| Formula | Space group | Functional | me* (DOS) [mₑ] | CB effective density of states at room temperature [cm^-3] | Energy separation to the next conduction band of the same spin [eV] | Valence-band hole effective mass [mₑ] | mdh* [mₑ] | Valence band effective density of states Nv at room temperature [cm^-3] |
|---|---|---|---|---|---|---|---|---|
| C4H12Cl2CoN20 | P4nc | r2SCAN+rVV10 | 17 | 1.8e+21 | 0.00 | 26 | 9.7 | 7.6e+20 |